Within HSE, S on O's site next to Sr on Hf's site in monoclinic HfO2 in P21/c (charge +1, spin 1/2, on the O site with 3 Hf at a mean 2.08 Å, about C1 symmetry, nucleus: O with 1 S at 1.66 Å, 2 Hf at 2.19 to 2.25 Å and 1 Sr at 2.46 Å, 1.66 Å from the atom with the most spin) (remark: this charge is never the stable one) is found to have a principal ¹⁷O hyperfine value (smallest in size) of -0.85 MHz, a principal ¹⁷O hyperfine value (middle in size) of 3.24 MHz, a principal ¹⁷O hyperfine value (largest in size) of -73.5 MHz and a core-polarization part of the isotropic ¹⁷O hyperfine coupling of 19.1 MHz.

An Al_{Ge}-H_{i} pair in alpha-quartz GeO2 in P3121, No. 152 (charge +1, spin 1/2, about C1 symmetry, nucleus: O with 1 Al at 1.82 Å and 1 Ge at 1.83 Å, with the most spin) was studied in HSE (remark: HSE06, which gave the structure, may spread the hole too far), where its principal ¹⁷O hyperfine value (smallest in size) equals 69.7 MHz, its principal ¹⁷O hyperfine value (middle in size) equals 71.5 MHz, its principal ¹⁷O hyperfine value (largest in size) equals -289 MHz and its core-polarization part of the isotropic ¹⁷O hyperfine coupling equals 101 MHz.

Within HSE, a B_{Mg}-Sc_{Mg} pair in MgO (charge +1, spin 1/2, about Cs symmetry, nucleus: O with 4 Mg at 1.98 to 2.12 Å and 1 Sc at 2.04 Å, 2.76 Å from the atom with the most spin, mean of 2 alike) is found to have a principal ¹⁷O hyperfine value (smallest in size) of -38.3 MHz, a principal ¹⁷O hyperfine value (middle in size) of -38.4 MHz, a principal ¹⁷O hyperfine value (largest in size) of -53.0 MHz and a core-polarization part of the isotropic ¹⁷O hyperfine coupling of 3.16 MHz.

Within HSE, Re_{Al} in α-Al2O3 (charge -1, spin 1/2, about C1 symmetry, nucleus: O with 3 Al at 1.79 to 1.94 Å and 1 Re at 2.08 Å, 2.08 Å from the atom with the most spin) is found to have a principal ¹⁷O hyperfine value (smallest in size) of 7.23 MHz, a principal ¹⁷O hyperfine value (middle in size) of -8.27 MHz, a principal ¹⁷O hyperfine value (largest in size) of 8.85 MHz and a core-polarization part of the isotropic ¹⁷O hyperfine coupling of 2.68 MHz.

A Fe_{Ga}-Si_{Ga} pair in beta-Ga2O3 in C2/m, No. 12 (charge +1, spin 5/2, on the Ga site with 4 O at a mean 1.84 Å and the Ga site with 6 O at a mean 2.00 Å, about Cs symmetry, nucleus: O with 2 Ga at 1.84 Å and 1 Fe at 1.96 Å, 1.96 Å from the atom with the most spin) was studied in HSE, where its principal ¹⁷O hyperfine value (smallest in size) equals -12.8 MHz, its principal ¹⁷O hyperfine value (middle in size) equals -15.8 MHz, its principal ¹⁷O hyperfine value (largest in size) equals -20.4 MHz and its core-polarization part of the isotropic ¹⁷O hyperfine coupling equals 2.85 MHz.

Mn on Zr's site in monoclinic ZrO2 in P21/c (charge +2, spin 1/2, about C1 symmetry, nucleus: O with 1 Mn at 2.00 Å and 3 Zr at 2.21 to 2.64 Å, 2.0 Å from the atom with the most spin) was studied in HSE (remark: the ground state is unsure; may be spin-contaminated), where its principal ¹⁷O hyperfine value (smallest in size) equals -6.75 MHz, its principal ¹⁷O hyperfine value (middle in size) equals 18.7 MHz, its principal ¹⁷O hyperfine value (largest in size) equals 34.0 MHz and its core-polarization part of the isotropic ¹⁷O hyperfine coupling equals -12.2 MHz.

Within HSE, a W_{Hf}-Y_{Zr} pair in ordered Hf0.5Zr0.5O2 in Pc, No. 7 (polar orthorhombic phase, Hf and Zr in alternate (001) planes, charge -1, spin 1, about C1 symmetry, nucleus: O with 1 W at 2.08 Å, 2 Zr at 2.14 to 2.25 Å and 1 Hf at 2.26 Å, 2.08 Å from the atom with the most spin) is found to have a principal ¹⁷O hyperfine value (smallest in size) of 0.01 MHz, a principal ¹⁷O hyperfine value (middle in size) of -3.97 MHz, a principal ¹⁷O hyperfine value (largest in size) of 6.00 MHz and a core-polarization part of the isotropic ¹⁷O hyperfine coupling of 1.66 MHz.